o-P$_2$O$_5$ was studied in r2SCAN, where its net magnetization equals 0.00 μ_B/atom.
Pb$_3$Bi$_2$Te$_6$ (P3$_1$12) was studied in r2SCAN, of the electrons alone, at long wavelengths, where its index of refraction (n) equals 5.149 and its optical anisotropy Δn equals 0.198.
The (101) facet of NaCa$_2$Lu$_2$AsSe$_2$S$_2$ (C2/m) was studied in r2SCAN+rVV10, where its γ$_{surf}$ equals 0.68 J/m^2.
VRe$_4$N$_3$ (P-6m2) was studied in r2SCAN, where its ΔE$_f$ equals -0.40 eV/atom.
Within PBEsol, L10 PtHg is found to have a theoretical bandgap energy of 0.00 eV.
NaNb$_2$CS$_2$ (P6$_3$/mmc) (spin-orbit: if heavy) was studied in isotropic Eliashberg theory in r2SCAN, where its T$_c$ from the isotropic Eliashberg equations using r2SCAN with any SOC correction applied equals 3.0 K.
Bi$_2$Ti$_3$O$_9$ (C2/c) was studied in r2SCANh (remark: with spin-orbit coupling), where its energy above the convex hull of competing phases equals 56 meV per atom.
Fe3Co (P4/mmm) was studied in r2SCAN, where its bulk modulus B$_0$ equals 198 GPa.
Within r2SCAN+rVV10, La$_3$Au$_3$Bi$_4$ (I-43d) is found to have a ΔE$_f$ of -0.95 eV/atom.
Within r2SCAN, with independent particles, Y4Pd3Al (Pmm2) is found to have a film k at 365 nm of 1.97 and a film RI at 365 nm of 2.05.
Ca$_2$YSi$_5$ (Amm2) was studied in r2SCAN+rVV10, where its bulk modulus B$_0$ equals 64 GPa.
Within r2SCAN, Ba$_2$HfO$_4$ (I4/mmm) is found to have a volume of 16.7 Å3/atom.